Simulation summary

When the decomposition of surface-bound CH₂CCHC to surface-bound CHCCHC and hydrogen adatom on Ir(100) is calculated with r2SCAN+rVV10//rev-vdW-DF2 (remark: not checked against measurements), the reaction energy (each species adsorbed separately) is -0.70 eV.
We ran r2SCAN+rVV10//rev-vdW-DF2 on EtCp(ads) → cyclo[C(CHCH₃)CHCHCHCH](ads) + H(ads) on Rh(100) (remark: not checked against measurements) and found that its reaction energy (each species adsorbed separately) is -0.57 eV.